DFT results

compound & space group & system & theory & frequency at 50% cumulative lattice thermal conductivity [cm^-1] & frequency at 90% cumulative lattice thermal conductivity [cm^-1] \\
\hline
K3InP2 & Ibam & evaluated at temperature T = 300 K & r²SCAN+rVV10 & 32 & 122 \\
CoAl3O6 & R3 & evaluated at temperature T = 300 K & r²SCAN+U & 146 & 303 \\
SrMgP2O7 & P21/c & evaluated at temperature T = 600 K & DFT-r2SCAN & 63 & 269 \\
LiBaH3 & Pm-3m & at 300 K & DFT-r2SCAN & 64 & 105 \\
Sr3UZr2N6 & C2/m & at 600 K & DFT-r2SCAN & 74 & 167 \\
ZnCrRhO4 & Imma & evaluated at temperature T = 600 K & r²SCAN+U & 74 & 211 \\
BeAs2 & C2/c & evaluated at temperature T = 600 K & DFT-r2SCAN & 59 & 143 \\
Ba2AlRuO6 & Fm-3m & at 600 K & DFT-r2SCAN & 69 & 276 \\
α-MgCl2 & R-3m & evaluated at temperature T = 300 K & r²SCAN+rVV10 & 85 & 172 \\
SrAl4O7 & C2/c & evaluated at temperature T = 300 K & DFT-r2SCAN & 68 & 306 \\
Y3InO6 & Cmc21 & evaluated at temperature T = 300 K & DFT-r2SCAN & 64 & 203 \\
CuAl5Te8 & C2 & evaluated at temperature T = 300 K & r²SCAN+rVV10 & 35 & 74 \\
YScO2Se & P21/m & evaluated at temperature T = 600 K & DFT-r2SCAN & 67 & 319 \\
Al2V2O7 & C2/c & at 300 K & r²SCAN+U & 88 & 342 \\
Ba3Sn2O7 & I4/mmm & at 600 K & DFT-r2SCAN & 57 & 284 \\
NaLiNi(PO4)F & P21/c & evaluated at temperature T = 600 K & r²SCAN+U & 64 & 293 \\
Hf2FePtSb2 & I-42d & evaluated at temperature T = 600 K & DFT-r2SCAN & 56 & 126 \\
Au3TaTe4 & P-43m & evaluated at temperature T = 300 K & r²SCAN+rVV10 & 16 & 32 \\
RbLaSeS & R3m & evaluated at temperature T = 600 K & r²SCAN+rVV10 & 51 & 95 \\
SrSnSe3 & Pnma & evaluated at temperature T = 600 K & r²SCAN+rVV10 & 43 & 120 \\
TiRuRhAl & F-43m & evaluated at temperature T = 300 K & DFT-r2SCAN & 126 & 224 \\
La2MgZrO6 & P21/c & evaluated at temperature T = 300 K & DFT-r2SCAN & 50 & 167 \\
BeSnP2 & I-42d & at 300 K & DFT-r2SCAN & 61 & 102 \\
BaRh2Ge4S6 & Pbca & evaluated at temperature T = 300 K & DFT-r2SCAN & 43 & 99 \\
La6NiGe2S14 & P3 & evaluated at temperature T = 600 K & DFT-r2SCAN & 35 & 66 \\
Ti4Ge3Si & P21/m & at 300 K & DFT-r2SCAN & 80 & 208 \\
IrPTe & Pbca & evaluated at temperature T = 600 K & DFT-r2SCAN & 80 & 124 \\
La3Si2O8Cl & C2/c & evaluated at temperature T = 300 K & DFT-r2SCAN & 62 & 414 \\
LaPO4 & Cmcm & evaluated at temperature T = 600 K & DFT-r2SCAN & 67 & 194 \\
Sr3EuCl8 & I4/mmm & at 300 K & r²SCAN+rVV10 & 49 & 159 \\
Lu2O3 & R-3c & evaluated at temperature T = 600 K & DFT-r2SCAN & 49 & 138 \\
HfTi3O8 & P-1 & evaluated at temperature T = 600 K & DFT-r2SCAN & 81 & 438 \\